First-principles data

- Cs2CdZn2O4 in C2/m: hybrid DFT (HSE06) formation energy -1.25 eV/atom
- HfZrSnSe6 in R3, no. 146: vdW-DF-cx formation energy -1.02 eV/atom
- CaPtPb2O6 in Cmmm: DFT (r2SCAN) formation energy -1.42 eV/atom
- ordered Cd2As0.5P0.5At in I-4, no. 82: SCAN formation energy -0.38 eV/atom
- KNaTeCl6 in P312, no. 149: rMS-RPBEl formation energy -1.17 eV/atom
- ordered Hg0.8Cd0.2Se0.8Te0.2 in Imm2, no. 44: DFT-PBEsol formation energy -0.25 eV/atom
- Ag2ZnSnTe4 in I-42m: DFT (r2SCAN) formation energy -0.25 eV/atom
- MgPt2In in I4/mmm: SevenNet-l3i5 (machine-learned potential) formation energy -0.71 eV/atom
- Zn7Se6Te in R3m, no. 160: MACE-MPA-0 (machine-learned potential) formation energy -0.68 eV/atom
- Ti2VB6 in P6/mmm, no. 191: MACE-MPA-0 (machine-learned potential) formation energy -0.96 eV/atom
- Ta2WSi6 in C222, no. 21: vdW-DF2 (remark: doubtful: it includes the strain energy of another functional's geometry) formation energy 0.04 eV/atom
- HfIr3 in Pm-3m: SCAN formation energy -0.93 eV/atom
- Sc2NiBi in Amm2, no. 38: r2SCAN-L formation energy -0.46 eV/atom
- SrAs3 (strontium triarsenide) in C2/m, no. 12: DFT-PBEsol formation energy -0.61 eV/atom
- PdCu4Sb in F-43m, no. 216: SCAN formation energy -0.03 eV/atom
- ordered TiSi0.75Ge0.25Te in I-42m, no. 121: DFT-PBEsol formation energy -0.68 eV/atom
- Rb2ZnF6 in Fm-3m, no. 225: MS-PBEl formation energy -1.90 eV/atom
- Ti3CoRh2 in P4/mmm, no. 123: DFT-PBEsol formation energy -0.64 eV/atom
- ordered Rb0.5K0.5TlCl2 in P2/m, no. 10: DFT (LDA) formation energy -1.56 eV/atom
- CoPtSe4 in P2/m, no. 10: DFT (r2SCAN) (remark: doubtful: it includes the strain energy of another functional's geometry) formation energy -0.37 eV/atom
- Hf3AlN2 in Immm: PET-OMAD-S (machine-learned potential) formation energy -0.97 eV/atom
- Mg2V3O8 in P63mc, no. 186: hybrid DFT (HSE06) (remark: doubtful: the cells may differ in a second way, such as a distortion that only some of them made, so their differences needn't come from the stated change) formation energy -2.67 eV/atom
- In2Al2NSb3 in R3m, no. 160: LAK (remark: doubtful: it includes the strain energy of another functional's geometry) formation energy 0.04 eV/atom
- HfTi3C4 in Pm-3m: PET-OMat-S (machine-learned potential) formation energy -0.85 eV/atom
- Rb2FeRuO6 in R3m, no. 160: TPSS (remark: doubtful: it includes the strain energy of another functional's geometry) formation energy -1.21 eV/atom
- LiZrPdAl in F-43m: WC formation energy -0.65 eV/atom
- YInW2O8 in P-3m1: DFT (LDA) (remark: doubtful: it includes the strain energy of another functional's geometry) formation energy -2.50 eV/atom
- In3GaAlSb5 in R3m: MS0 (remark: doubtful: it includes the strain energy of another functional's geometry) formation energy -0.14 eV/atom
- Ir3PtSn8 in Pm-3m, no. 221: DFT (r2SCAN) formation energy -0.35 eV/atom
- TiPtS3Se in P3m1, no. 156: r2SCAN+D3(BJ) formation energy -0.67 eV/atom
- ZnScZr2 in P4mm, no. 99: DFT-PBEsol formation energy -0.16 eV/atom
- LiSrZnF6 in P312, no. 149: mBEEF formation energy -2.92 eV/atom